Crystal & Symmetry & System & Functional & Remark & Result \\
\hline
Mg$_{4}$Al$_{6}$O$_{12}$Se & I$\bar{4}$3m & - & DFT (r2SCAN) & - & density 2.77 g/cm³; energy above competing phases 36 meV/atom; cohesive energy 5.89 eV/atom \\
Zr$_{2}$TiN$_{4}$ & P2/m & - & DFT (r2SCAN) & - & density 5.46 g/cm³; cohesive energy 6.49 eV/atom; states at Fermi level 0.183 per eV per atom \\
Pt$_{2}$GaO$_{6}$ & P4$_{2}$/mnm & - & DFT (PBEsol) & - & shear modulus 92 GPa; Young's modulus 245 GPa \\
In$_{2}$SnSe & I$\bar{4}$2d & - & the study of doping limits (r²SCAN+rVV10, against HSE06's band edges) & - & p-type doping limit above the valence-band top 0.12 eV \\
Ta$_{2}$CSe & R$\bar{3}$m & - & DFT (r2SCAN) & - & volume 16.1 Å³/atom \\
LaMn$_{2}$Ge$_{2}$ & I4/mmm & - & DFT (r2SCAN) & - & shear modulus 56 GPa; Young's modulus 137 GPa \\
LuGa$_{3}$ & P6$_{3}$/mmc & - & DFT (r2SCAN) & - & shear modulus 43 GPa; Young's modulus 109 GPa \\
CsPr$_{2}$Te$_{2}$I$_{3}$ & Cmcm & - & DFT (r2SCAN) & 4f moments left out & net moment 0.00 μB/atom \\
(H$_{3}$O)PbFe$_{5}$(HSO$_{4}$)$_{6}$(SO$_{4}$)$_{6}$ & P1 & - & r²SCAN+U+rVV10 & - & shear modulus 21 GPa; Young's modulus 50 GPa \\
TaOI3 & P63/mcm & (21-30) surface & r²SCAN+rVV10 & - & surface energy 0.11 J/m2 \\
TiWC$_{2}$ & P4/mmm & H interstitial & DFT (r2SCAN) & - & binding energy of one added H atom -1.60 eV; volume that one added H atom takes up 5.0 Å³; change of the cell's net moment with one H atom added 0.00 μB \\
Li$_{3}$CuHgZnSnSiS$_{8}$ & P1 & - & DFT (r2SCAN) & - & volume 20.8 Å³/atom \\